Simulation summary

We ran BEEF-vdW on rev-vdW-DF2 geometries on an ordered monolayer of the thiol C7H8S (R-SH → RS* + ½ H2, R = benzyl) on pristine Cu(111) (molecules packed at 3.64 per nm², 1 to a cell) (remark: not checked against measurements) and found that its work function of the uncoated surface is 4.98 eV.